Calculated properties

acetic acid adsorbed on hydroxylated monoclinic ZrO2(001), with 7.5 bridging OH per nm², coverage 0.93 per nm², reacted: split into C2H3O2 (on Zr) and H (on O), 1 O-H bond opened by r²SCAN+rVV10 (remark: not checked against measurements; other products may be lower) → reactive adsorption energy from the gas (negative if exothermic) -1.61 eV